compound & case & theory & remark & length of the new W-O bond in the product [Å] & length of the new F-Si bond in the product [Å] \\
\hline
(0001)-oriented SiO₂ in the α-quartz phase with an uncovered, siloxane-bridged surface & reaction WF6 → WF5* + F* (dissociative adsorption), 1.44 nm² cell & r2SCAN+rVV10 & another bond may react more easily; may be largely strain & 1.88 & 1.58 \\